DFT results

When FeCo4Pt6Cu (Pmm2) is calculated with r²SCAN+rVV10, the N(E) within ~0.4 eV of EF is 0.708 states/eV per atom, the near-EF spin polarization is -55.32 % and the maximum local spin moment is 3.341 μB.
We ran DFT-PBEsol on the Hf2CuGa (110) surface (Fm-3m) (9.2-Å-thick slab) and found that its work function φ is 4.3 eV.
When CaAgCu3Ni (Cm) is calculated with DFT-r2SCAN, the volume is 15 Å^3/atom.
We ran DFT-r2SCAN on the (10-11) surface of LiCo6Ge6 (P6/mmm) (3.7 Å film) and found that its E_surf is 1.5 J/m2.
We ran vdW-DF-cx on ScHfN (P3m1) and found that its N(E) within ~0.4 eV of EF is 0.727 states/eV per atom.
We ran DFT-PBEsol on Pd2Ni5 (R-3m) and found that its ΔHf is 0.1 eV atom⁻¹.
We ran DFT-PBEsol on a sheet of InCrS3 (remark: doubtful: this method may have relaxed the cell to another structure than the given one) and found that its ionisation energy is 6.0 eV.
We ran MACE-MPA-0 (machine-learned potential) on SrRuAlO6 (P312) and found that its G_VRH is 31.68 GPa, its VRH Young's modulus is 84.50 GPa, its elastic stiffness constant C11 is 163.0 GPa, its elastic stiffness constant C12 is 86.05 GPa, its elastic stiffness constant C13 is 48.41 GPa and its elastic stiffness constant C33 is 104.4 GPa.
When the K2PtSb2 (010) surface (Cmcm) (14.5-Å-thick slab) is calculated with DFT-PBEsol (remark: doubtful: the gap is so narrow that the bands may be crossed or inverted), the calculated min. direct gap is 0.080 eV.
When the point defect C_O (site 1 of 3) in Sr2Cu3O5 (Cmmm) (20% C doping) is calculated with DFT-PBEsol, the N(E) within ~0.4 eV of EF is 0.307 states/eV per atom.
When HfTi3Ni3Si5 (Pm) is calculated with HLE17, the N(E) within ~0.4 eV of EF is 0.730 states/eV per atom.
We ran DFT-r2SCAN on In2Ga3PAs4 (Imm2) and found that its ΔHf is -0.4 eV atom⁻¹.
We ran DFT (LDA) on the neutral point defect v_Sb (next to 4 In) in InAl2As2Sb (P3m1) (48-site supercell) (remark: doubtful) and found that its total spin magnetic moment of the cell is 0.334 μB and its maximum local spin moment is 0.029 μB.
When a (100) film of Fe10Si (about 10 Å thick, with Ni for the outermost Fe) is calculated with DFT-HSE06, the work function φ is 4.1 eV.
We ran DFT (LDA) on the high-pressure orthorhombic FeP4 (110) surface (8.9-Å-thick slab) (remark: doubtful: it includes the strain energy of another functional's geometry) and found that its E_surf is 1.6 J/m2.
When the point defect Ca_Np in NpAl3 (Pm-3m) (1 out of 8) is calculated with DFT-PBEsol (remark: not the ground state), the unit cell dimension a is 4.218 Å, the average distance from the dopant site to its 12 nearest neighbors is 2.996 Å and the per-atom volume change ΔV/V0 is 0.387 %.